Calculated properties

crystal; space group; system; functional; remark; result
Sc3Cu2Sn3; P-62m; -; r²SCAN; -; "mass per unit volume 6.355 g cm⁻³; average nearest-neighbor distance 2.762 Å; lattice parameter a 7.388 Å; unit-cell parameter c 3.417 Å; average distance from the Cu site to its 11 nearest neighbors 2.927 Å"
intermetallic AgCuAl; Fmmm; -; r²SCAN; -; "mass per unit volume 7.145 g cm⁻³; average nearest-neighbor distance 2.559 Å; lattice parameter a 5.023 Å; length of lattice vector b 8.043 Å; unit-cell parameter c 9.130 Å; average distance from the Ag site to its 13 nearest neighbors 2.929 Å"
RbLiTe; P-6m2; -; GGA-PBEsol; -; "mass per unit volume 3.649 g cm⁻³; average nearest-neighbor distance 3.072 Å; lattice parameter a 4.723 Å; unit-cell parameter c 5.182 Å; average distance from the Te site to its 3 nearest neighbors 2.727 Å"
Cs2Mg4Se3S; Amm2; -; GGA-PBEsol; -; "mass per unit volume 3.560 g cm⁻³; average nearest-neighbor distance 2.812 Å; lattice parameter a 6.311 Å; length of lattice vector b 6.324 Å; unit-cell parameter c 14.77 Å; average distance from the Mg site to its 4 nearest neighbors 2.656 Å"
lithium iron fluoride LiFeF4; I-4; -; r²SCAN; -; "mass per unit volume 1.554 g cm⁻³; average nearest-neighbor distance 1.820 Å; lattice parameter a 5.930 Å; unit-cell parameter c 8.435 Å; average distance from the F site to its 2 nearest neighbors 1.832 Å"
ZrFe5; F-43m; -; r²SCAN; -; "mass per unit volume 7.567 g cm⁻³; average nearest-neighbor distance 2.564 Å; lattice parameter a 6.877 Å; mean separation ⟨d⟩ between iron and its 6 closest neighbors 2.515 Å"
intermetallic NiCu3Mg2; P-3m1; -; r²SCAN; -; "mass per unit volume 6.022 g cm⁻³; average nearest-neighbor distance 2.595 Å; lattice parameter a 2.739 Å; unit-cell parameter c 12.64 Å; average distance from the Mg site to its 12 nearest neighbors 2.728 Å"
potassium lutetium indium bromide KLuIn2Br6; R3; -; r²SCAN; -; "mass per unit volume 4.117 g cm⁻³; average nearest-neighbor distance 2.898 Å; lattice parameter a 8.100 Å; average distance from the Lu site to its 6 nearest neighbors 2.751 Å"
L12-ordered Au3Cu; -; biaxial ε_∥ = +1%, (110) plane; r²SCAN; -; "mass per unit volume 16.73 g cm⁻³; average nearest-neighbor distance 2.799 Å; minimum first-shell distance around Au 2.799 Å; maximum first-shell bond length around gold 2.865 Å; strain perpendicular to the (110) plane -1.317 %"
Mn2FeIn; F-43m; -; r²SCAN; not the ground state; "mass per unit volume 7.408 g cm⁻³; average nearest-neighbor distance 2.733 Å; lattice parameter a 6.313 Å; average distance from the In site to its 8 nearest neighbors 2.733 Å"
intermetallic Ti3TaMoAl; I4/mmm; -; r²SCAN; -; "mass per unit volume 7.498 g cm⁻³; average nearest-neighbor distance 2.751 Å; lattice parameter a 4.618 Å; unit-cell parameter c 18.59 Å; average distance from the Ta site to its 14 nearest neighbors 2.959 Å"
yttrium scandium gallium nitride Y2Sc2GaN5; Immm; -; HSE; -; "mass per unit volume 5.463 g cm⁻³; average nearest-neighbor distance 2.256 Å; lattice parameter a 3.263 Å; length of lattice vector b 4.663 Å; unit-cell parameter c 16.28 Å; average distance from the Ga site to its 6 nearest neighbors 2.288 Å"